DFT results

hexagonal La2O3 (P-3m1), Sn on La's site, charge -2, spin 1/2, about C1 symmetry, nucleus: La with 7 O at 2.34 to 3.04 Å, 3.67 Å from the atom with the most spin by r²SCAN on HSE06 geometries (remark: this charge is never the stable one; the isotropic part lacks core polarization) -> ¹³⁹La Fermi contact hyperfine coupling 21.9 MHz, axial component T of the ¹³⁹La A-tensor (A∥ = a$_{iso}$ + 2T) 5.27 MHz